## (Si2Ga)≡N• dangling bond near the Si3N4/polar GaN interfaces, 1.4 Å into the amorphous Si3N4 from interface 1, the Ga face, (0001), of GaN against Si3N4, total charge 0, reaction: N• + H2 → N-H + H
r2SCAN + transition-state theory with a kT/h prefactor results
remark: one path at one site in one model; not checked against measurements
log10 kf (kf in s⁻¹, ZPE-corrected) at 125 °C: 6.9
log10 kf (kf in s⁻¹, ZPE-corrected) at 400 °C: 9.6
log10 k_−1 (k_−1 in s⁻¹, reverse step, ZPE-corrected) at 125 °C: 8.9
log10 k_−1 (k_−1 in s⁻¹, reverse step, ZPE-corrected) at 400 °C: 10.8

## near-interfacial nitrogen vacancy in the Al2O3/GaN(0001) system, 6.2 Å into the GaN from interface 2, the N face, (000-1), of GaN against Al2O3, total charge +2, reaction: H in the N vacancy → the vacancy + H on a nearby anion
r2SCAN + transition-state theory with a kT/h prefactor results
remark: one path at one site in one model; not checked against measurements
log10 kf (kf in s⁻¹, ZPE-corrected) at 125 °C: -15.5
log10 kf (kf in s⁻¹, ZPE-corrected) at 400 °C: -3.7

## O₂Si-back-bonded Si dangling bond near the SiO2/Si(001) interface of model 2, 0.9 Å into the amorphous SiO2 from interface 1, total charge 0, reaction: Si-H → bare Si + H in a nearby bond
HISS + transition-state theory with a kT/h prefactor results
remark: one path at one site in one model; more than one step, with one saddle converged; the same calculation in HSE06 missed its lab check
log10 kf (kf in s⁻¹, ZPE-corrected) at 125 °C: -27.9
log10 kf (kf in s⁻¹, ZPE-corrected) at 400 °C: -11.0
log10 k_−1 (k_−1 in s⁻¹, reverse step, ZPE-corrected) at 125 °C: 8.0
log10 k_−1 (k_−1 in s⁻¹, reverse step, ZPE-corrected) at 400 °C: 10.2

## vacant O site near the boundary between non-crystalline Al2O3 and non-crystalline InGaZn4O7, 6.7 Å into the amorphous InGaZn4O7 from interface 2, total charge 0, reaction: the O vacancy + H2 → 2 H on its cations
r2SCAN + transition-state theory with a kT/h prefactor results
remark: one path at one site in one model; not checked against measurements
log10 kf (kf in s⁻¹, ZPE-corrected) at 125 °C: 5.1
log10 kf (kf in s⁻¹, ZPE-corrected) at 400 °C: 8.5

## O-vacancy defect near the interface of an amorphous SiO2 film on amorphous InGaZnO4 (model #2), 5.4 Å into the amorphous SiO2 from interface 1, total charge 0, reaction: Si-Si + HCl → Si-Cl + H-Si
HSE06 + transition-state theory with a kT/h prefactor results
remark: one path at one site in one model; may include a change elsewhere in the stack; not checked against measurements
log10 kf (kf in s⁻¹, ZPE-corrected) at 125 °C: -8.8
log10 kf (kf in s⁻¹, ZPE-corrected) at 400 °C: 0.3
log10 k_−1 (k_−1 in s⁻¹, reverse step, ZPE-corrected) at 125 °C: -4.8
log10 k_−1 (k_−1 in s⁻¹, reverse step, ZPE-corrected) at 400 °C: 2.7

## an In dangling bond (backed by two P and one O) near the interface of Al2O3 on In-terminated InP(001), 0.5 Å into the InP from interface 1, the upper cation-terminated (001) face of InP against Al2O3, total charge 0, reaction: In• + H2 → In-H + H
HSE06 + transition-state theory with a kT/h prefactor results
remark: one path at one site in one model; the released atom ends up bonded, not free; not checked against measurements
log10 kf (kf in s⁻¹, ZPE-corrected) at 125 °C: -1.2
log10 kf (kf in s⁻¹, ZPE-corrected) at 400 °C: 4.8

## near-interface C dangling bond with three Si back-bonds at Al2O3/4H-SiC(0001), 1.0 Å into the 4H-SiC from interface 2, the C face, (000-1), of 4H-SiC against Al2O3, total charge 0, reaction: C-H → bare C + H in a nearby bond
HISS + transition-state theory with a kT/h prefactor results
remark: one path at one site in one model; the bonds that change differ from those named; the same calculation in HSE06 missed its lab check
log10 kf (kf in s⁻¹, ZPE-corrected) at 125 °C: -27.0
log10 kf (kf in s⁻¹, ZPE-corrected) at 400 °C: -10.5

## Si3≡Si• dangling bond near the HfSiO4/Si(001) interface, 0.6 Å into the Si from interface 1, the upper (001) face of Si against HfSiO4, total charge 0, reaction: Si• + H2 → Si-H + H
r2SCAN+rVV10 + transition-state theory with a kT/h prefactor results
remark: one path at one site in one model; the released atom ends up bonded, not free; the same calculation in HSE06 missed its lab check
log10 kf (kf in s⁻¹, ZPE-corrected) at 125 °C: 1.6
log10 kf (kf in s⁻¹, ZPE-corrected) at 400 °C: 6.4

## oxygen vacancy near the interface between a HfO2/SiO2 stack and Si0.5Ge0.5(001) strained to the silicon lattice, 0.3 Å into the Si0.5Ge0.5 from interface 1, the upper (001) face of Si0.5Ge0.5 against SiO2, total charge 0, reaction: Si-Si + H2 → Si-H + H-Si
r2SCAN + transition-state theory with a kT/h prefactor results
remark: one path at one site in one model; not checked against measurements
log10 kf (kf in s⁻¹, ZPE-corrected) at 125 °C: -16.5
log10 kf (kf in s⁻¹, ZPE-corrected) at 400 °C: -4.3
log10 k_−1 (k_−1 in s⁻¹, reverse step, ZPE-corrected) at 125 °C: -4.9
log10 k_−1 (k_−1 in s⁻¹, reverse step, ZPE-corrected) at 400 °C: 2.6

## vacant O site near the boundary between non-crystalline HfO2 and non-crystalline SiO2, 1.5 Å into the amorphous SiO2 from interface 1, total charge +2, reaction: H in the O vacancy + H on a nearby anion → the vacancy + H2
HISS + transition-state theory with a kT/h prefactor results
remark: one path at one site in one model; more than one step, with one saddle converged; the reactants have a lower arrangement; not checked against measurements
log10 kf (kf in s⁻¹, ZPE-corrected) at 125 °C: -1.4
log10 kf (kf in s⁻¹, ZPE-corrected) at 400 °C: 4.6

## oxygen atom at a regular site near the amorphous HfO2/amorphous InGaZnO4 interface, 0.0 Å into the amorphous HfO2 from interface 1, total charge +1, reaction: O-H → H on another O, sought towards the channel's middle
HSE06 + transition-state theory with a kT/h prefactor results
remark: one path at one site in one model; may include a change elsewhere in the stack; not checked against measurements
log10 kf (kf in s⁻¹, ZPE-corrected) at 125 °C: 10.1
log10 kf (kf in s⁻¹, ZPE-corrected) at 400 °C: 11.5
log10 k_−1 (k_−1 in s⁻¹, reverse step, ZPE-corrected) at 125 °C: 10.8
log10 k_−1 (k_−1 in s⁻¹, reverse step, ZPE-corrected) at 400 °C: 11.9

## an O vacancy near the interface of Si4O5N2 on Si(001), 0.8 Å into the amorphous Si4O5N2 from interface 1, total charge 0, reaction: among the atoms of Si-Si + H2, a step that breaks H-H and forms Si-H and Si-H
r2SCAN + transition-state theory with a kT/h prefactor results
remark: one path at one site in one model; a more direct path may be much lower; not checked against measurements
log10 kf (kf in s⁻¹, ZPE-corrected) at 125 °C: 4.7
log10 kf (kf in s⁻¹, ZPE-corrected) at 400 °C: 8.3
log10 k_−1 (k_−1 in s⁻¹, reverse step, ZPE-corrected) at 125 °C: -20.9
log10 k_−1 (k_−1 in s⁻¹, reverse step, ZPE-corrected) at 400 °C: -6.8

## Ge3≡Ge• dangling bond near the GeO2/Ge(001) interface, 1.5 Å into the Ge from interface 2, total charge 0, reaction: Ge-H → bare Ge + H in a nearby bond
r2SCAN + transition-state theory with a kT/h prefactor results
remark: one path at one site in one model; may include a change elsewhere in the stack; more than one step, with one saddle converged; not checked against measurements
log10 kf (kf in s⁻¹, ZPE-corrected) at 125 °C: -7.3
log10 kf (kf in s⁻¹, ZPE-corrected) at 400 °C: 1.2

## a Si dangling bond (backed by three Si) near the interface of Al2O3 on Si(001), 0.5 Å into the Si from interface 2, the lower (001) face of Si against Al2O3, total charge 0, reaction: Si-H → bare Si + H in a nearby bond
r2SCAN + transition-state theory with a kT/h prefactor results
remark: one path at one site in one model; the same calculation in HSE06 missed its lab check
log10 kf (kf in s⁻¹, ZPE-corrected) at 125 °C: -15.8
log10 kf (kf in s⁻¹, ZPE-corrected) at 400 °C: -3.9
log10 k_−1 (k_−1 in s⁻¹, reverse step, ZPE-corrected) at 125 °C: 5.0
log10 k_−1 (k_−1 in s⁻¹, reverse step, ZPE-corrected) at 400 °C: 8.4

## vacant O site near the boundary between non-crystalline HfO2 and non-crystalline In2O3, 6.5 Å into the amorphous In2O3 from interface 2, total charge +1, reaction: H in the O vacancy → the vacancy + H on a nearby anion
r2SCAN + transition-state theory with a kT/h prefactor results
remark: one path at one site in one model; not checked against measurements
log10 kf (kf in s⁻¹, ZPE-corrected) at 125 °C: -0.5
log10 kf (kf in s⁻¹, ZPE-corrected) at 400 °C: 5.2
log10 k_−1 (k_−1 in s⁻¹, reverse step, ZPE-corrected) at 125 °C: -8.5
log10 k_−1 (k_−1 in s⁻¹, reverse step, ZPE-corrected) at 400 °C: 0.5

## vacant O site near the boundary between non-crystalline Al2O3 and non-crystalline In3GaZn2O8, 2.4 Å into the amorphous In3GaZn2O8 from interface 2, total charge +2, reaction: H in the O vacancy + H on a nearby anion → the vacancy + H2
HISS + transition-state theory with a kT/h prefactor results
remark: one path at one site in one model; not checked against measurements
log10 kf (kf in s⁻¹, ZPE-corrected) at 125 °C: -1.6
log10 kf (kf in s⁻¹, ZPE-corrected) at 400 °C: 4.6
log10 k_−1 (k_−1 in s⁻¹, reverse step, ZPE-corrected) at 125 °C: 7.3
log10 k_−1 (k_−1 in s⁻¹, reverse step, ZPE-corrected) at 400 °C: 9.8